DFT results

crystal & space group & system & functional & result \\
\hline
SrZn2As2 & P-3m1 & temperature: 300, grain: 50 & Boltzmann equation in PET-MAD (on a structure that the potential relaxed and DFT didn't) & free path beyond which half of the heat is carried at 300 K by the Boltzmann equation in a learned potential 45.2 nm; mean lattice thermal conductivity in grains of 50 nm at 300 K by the Boltzmann equation in a learned potential 2.6 W/(m K) \\
ClIZr & #187 & temperature: 300 & Boltzmann equation in PET-MAD (on a structure that the potential relaxed and DFT didn't) & free path beyond which half of the heat is carried at 300 K by the Boltzmann equation in a learned potential 45.4 nm \\
Cu$_2$LiS$_4$V & #111 & temperature: 300 & Boltzmann equation in PET-OMat (on a structure that the potential relaxed and DFT didn't) & free path beyond which half of the heat is carried at 300 K by the Boltzmann equation in a learned potential 57.8 nm \\
CCdN$_2$ & #166 & temperature: 300 & Boltzmann equation in PET-MAD (on a structure that the potential relaxed and DFT didn't) & free path beyond which half of the heat is carried at 300 K by the Boltzmann equation in a learned potential 19.3 nm \\
SrNb2S4 & Imm2 & temperature: 300 & Boltzmann equation in PET-MAD (on a structure that the potential relaxed and DFT didn't) & free path beyond which half of the heat is carried at 300 K by the Boltzmann equation in a learned potential 37.7 nm \\
KNaS & #129 & temperature: 300 & Boltzmann equation in PET-MAD (on a structure that the potential relaxed and DFT didn't) & free path beyond which half of the heat is carried at 300 K by the Boltzmann equation in a learned potential 9.7 nm \\
CuKO$_2$ & #63 & temperature: 300 & Boltzmann equation in PET-OMAD (on a structure that the potential relaxed and DFT didn't) & free path beyond which half of the heat is carried at 300 K by the Boltzmann equation in a learned potential 6.4 nm \\
Na2Mg(CO3)2 & R-3 & temperature: 300 & Boltzmann equation in PET-MAD (on a structure that the potential relaxed and DFT didn't) & free path beyond which half of the heat is carried at 300 K by the Boltzmann equation in a learned potential 3.9 nm \\